Within HSE06, Sn$_{\mathrm{Mg}}$ in cubic Mg$_{6}$Si$_{2}$N in Fm$\bar{3}$m (on 1 of 48 sublattice sites) is found to have a D(E) averaged from about 0.4 eV below to about 0.4 eV above E$_{F}$ of 0.275 states/eV per atom.
Within HSE06, Ta substituting for Mo (site 2 of 2) in MoN in P63/mmc (1 in 16) is found to have a D(E) averaged from about 0.4 eV below to about 0.4 eV above E$_{F}$ of 0.285 states/eV per atom.
Within r2SCAN, neutral Ir$_{\mathrm{Zr}}$ (15-fold site) in monoclinic IrZr$_{10}$Sb$_{5}$ in C2 (32-atom simulation cell) is found to have a D(E) averaged from about 0.4 eV below to about 0.4 eV above E$_{F}$ of 0.708 states/eV per atom.
Within HSE06, triclinic Zr$_{3}$Sc$_{2}$CaN$_{6}$ in P$\bar{1}$ is found to have a D(E) averaged from about 0.4 eV below to about 0.4 eV above E$_{F}$ of 0.173 states/eV per atom.
Within AM05, B2 CuPd is found to have a D(E) averaged from about 0.4 eV below to about 0.4 eV above E$_{F}$ of 1.143 states/eV per atom.
Within LDA, beta-cobalt aluminide is found to have a D(E) averaged from about 0.4 eV below to about 0.4 eV above E$_{F}$ of 0.500 states/eV per atom.
A neutral Bi vacancy in Sc4GaC2Bi in P-6m2 (32-atom cell) was studied in r2SCAN, where its D(E) averaged from about 0.4 eV below to about 0.4 eV above E$_{F}$ equals 0.368 states/eV per atom.
tetragonal GaAuNi$_{2}$ in P4/mmm was studied in r²SCAN+rVV10, where its D(E) averaged from about 0.4 eV below to about 0.4 eV above E$_{F}$ equals 0.641 states/eV per atom.